r²SCAN predicts that GaNb$_4$S$_8$ in R3m, No. 160 (remark: the magnetic order is undecided) has a net magnetization of 0.08 μ_B/atom.

revTPSS gives Y$_2$ScNi in Pnma, No. 62 a net magnetization of 0.00 μ_B/atom.